Simulation summary

compound & space group & system & method & ionization potential [eV] \\
\hline
α-quartz GeO2 & P3121 & (0001) surface, 9.6 Å film & HSE06@PBE & 9.62 \\